Computed values

At the r2SCAN+rVV10 level, rhombohedral strontium nickel silicide Sr2Ni5Si3 (R-3m) shows a volume of 16.6 Å³ per atom.
At the r²SCAN level, NaHf2N3 (Immm) (remark: without LO-TO splitting) shows a highest zone-center phonon frequency of 645 cm⁻¹.
According to r²SCAN, D022 TiAl3 has a net magnetic moment of 0.00 μB per atom.
At the r²SCAN level, orthorhombic potassium silver oxide KAg3O2 (Ima2) shows a volume of 18.1 Å³ per atom.
According to r²SCAN, cubic Lu-Y-Rh compound LuYRh2 (Fm-3m) has a logarithmic mean energy of the phonons that couple in r2SCAN of 10.6 meV and a product of λ and the phonons' mean square energy in r2SCAN of 16 meV².
At the derived from harmonic phonons (r2SCAN+U, with PBE+U's Born charges) level, rhombohedral nickel manganese fluoride NiMnF6 (R-3) shows a harmonic heat capacity per volume at 298 K by r2SCAN+U of 2.88 MJ/(m³·K).
According to anisotropic Eliashberg theory in PBEsol, tetragonal thorium silicide Th3Si4 (P-4m2) has a superconducting temperature by anisotropic Eliashberg theory of 2.3 K.
At the r²SCAN level, cubic Y-Mg-Cd compound YMgCd2 (Fm-3m) shows a volume of 23.0 Å³ per atom.
According to vdW-DF-cx, tetragonal Pd-Al compound Pd3Al2 (I4/mmm) has a volume of 14.2 Å³ per atom.
According to r2SCAN+rVV10, tetragonal cadmium indium telluride CdInTe2 (I-42m) has a net magnetic moment of 0.00 μB per atom.
At the GGA-PBEsol level, tetragonal lanthanum cobalt germanide LaCoGe (P4/nmm) shows a density of 7.55 g/cm³ and a states at Fermi level of 0.46 per eV per atom.
According to r2SCAN, from the Fermi surface, orthorhombic nickel antimonide Ni3Sb (Pmmn) has a mean plasma frequency of 4.99 eV.
According to r²SCAN, tetragonal lithium lutetium fluoride LiLuF4 (I4/mcm) has a bulk modulus of 94 GPa. Measurements on LiLuF4 (scheelite, I41/a) find a bulk modulus of 85 GPa (298 K, Birch-Murnaghan fit, synchrotron powder XRD).
According to HSE, tetragonal LiZnPS4 (I-4) has a theoretical least direct gap of 3.98 eV.
At the r2SCAN+rVV10 level, KSnSb (P63mc) shows a hole mass in the heaviest direction of 1.21 mₑ, a holes' distance to the next band at their edge of 0.73 eV, an electrons' least distance to the next band, among the states near their edge of 0.49 eV, a holes' least distance to the next band, among the states near their edge of 0.59 eV, a mean mass of the heavier carrier of 0.34 mₑ and a contrast between the electrons' and the holes' directions of 20.0.
At the r2SCAN+rVV10 level, trigonal Ta2CSb2 (P-3m1) shows a density of 10.74 g/cm³, an energy above competing phases of 84 meV/atom, a cohesive energy of 6.34 eV/atom and a states at Fermi level of 0.42 per eV per atom.